Calculations on InGaAsSb (Cm) (+2% biaxial strain in the (010) plane) with PET-OMat-S (machine-learned potential) yield a volume of 31 Å³ per atom.